Simulation summary

| Formula | Space group | System | Method | Remark | Result |
|---|---|---|---|---|---|
| PtHfSr | P4/nmm | Sc_Hf, 1 in 8 | PBEsol | - | energy of substitution -0.2 eV |
| VMnSe3 | Pm | v_Mn (q = 0), 30-atom cell, from the pure elements | rVV10 | doubtful: the cells may be in different spin or electronic states, so their differences needn't come from the stated change | formation enthalpy 0.9 eV |